Compound  Space group  System  Theory  Remark  Result
zinc-blende ZnS  F-43m  Cl on S's site next to a vacancy of Zn, in its lowest form at each charge  r2SCAN meta-GGA  not checked against measurements  diagonal component of the isotropic elastic dipole tensor, P11 = P22 = P33 (charge state -1, EF at VBM, positive for lattice expansion) -2.7 eV
cubic boron arsenide  -  substitutional Mn impurity at the B site (Mn_B), lowest formation energy configuration for each q  HSE06 hybrid DFT  not checked against measurements  diagonal component of the isotropic elastic dipole tensor, P11 = P22 = P33 (charge state -1, EF at VBM, positive for lattice expansion) 16.4 eV
InP (indium(III) phosphide)  -  substitutional Ag impurity at the In site (Ag_In), lowest formation energy configuration for each q  r2SCAN meta-GGA  -  diagonal component of the isotropic elastic dipole tensor, P11 = P22 = P33 (charge state -2, EF at VBM, positive for lattice expansion) -1.9 eV
fluorite calcium fluoride  -  Zn interstitial defect (Zn_i), in the lowest-lying minimum on its diffusion path  r2SCAN meta-GGA  not checked against measurements  triply degenerate eigenvalue of the elastic dipole tensor (q = 0, > 0 for dilatation of the crystal) 12.3 eV
gallium arsenide  -  substitutional technetium impurity at the gallium site, most stable geometry for each charge state  r2SCAN meta-GGA  -  triply degenerate eigenvalue of the elastic dipole tensor (q = 0, > 0 for dilatation of the crystal) -0.7 eV
rock salt tantalum monocarbide  -  He interstitial defect (He_i), in the lowest-lying minimum on its diffusion path  r2SCAN meta-GGA  not checked against measurements  diagonal component of the isotropic elastic dipole tensor, P11 = P22 = P33 (positive for lattice expansion) 12.0 eV
Nb (niobium metal)  -  substitutional Li atom (Li_Nb)  r2SCAN meta-GGA  the same calculation in PBEsol missed its lab check  diagonal component of the isotropic elastic dipole tensor, P11 = P22 = P33 (positive for lattice expansion) -3.0 eV
zinc-blende GaSb  F-43m  Co on Ga's site, in its lowest form at each charge  r2SCAN meta-GGA  not checked against measurements  diagonal component of the isotropic elastic dipole tensor, P11 = P22 = P33 (charge state -1, EF at VBM, positive for lattice expansion) -2.6 eV
rock salt titanium monocarbide  -  substitutional Y impurity at the Ti site (Y_Ti)  RPBE  not checked against measurements  diagonal component of the isotropic elastic dipole tensor, P11 = P22 = P33 (positive for lattice expansion) 16.4 eV
diamond-cubic Ge  Fd-3m  S on Ge's site, in its lowest form at each charge  DD-r2SCAN  -  diagonal component of the isotropic elastic dipole tensor, P11 = P22 = P33 (charge state +1, EF at VBM, positive for lattice expansion) 2.7 eV
c-boron nitride  -  substitutional Ti impurity at the B site (Ti_B), lowest formation energy configuration for each q  r2SCAN meta-GGA  not checked against measurements  diagonal component of the isotropic elastic dipole tensor, P11 = P22 = P33 (charge state -1, EF at VBM, positive for lattice expansion) 32.6 eV
GaP (gallium(III) phosphide)  -  substitutional Sn impurity at the P site (Sn_P), lowest formation energy configuration for each q  r2SCAN meta-GGA  not checked against measurements  diagonal component of the isotropic elastic dipole tensor, P11 = P22 = P33 (charge state -1, EF at VBM, positive for lattice expansion) 8.4 eV